First-principles data

Within r2SCAN meta-GGA, a (20-23)-oriented surface of V2MoN3 (space group P-6m2) is found to have a surface energy of 2.71 J/m^2.
The (10-3) surface of Si13As9 (space group C2/m) was studied in r2SCAN meta-GGA (remark: may be polar), where its surface energy equals 0.34 J/m^2.